We ran r2SCAN meta-GGA on the (001) surface of ZrPt2Cu (Pmmn) and found that its r2SCAN-calculated hydrogen adsorption energy ΔE_H is -0.38 eV, its E_ads of CO (r2SCAN) is -1.026 eV and its r2SCAN adsorption energy of H relative to that of CO is 0.65 eV.
When a (112̄1) slab of Fe2P-type Pt₂Ge is calculated with r2SCAN meta-GGA, the r2SCAN-calculated hydrogen adsorption energy ΔE_H is -0.60 eV.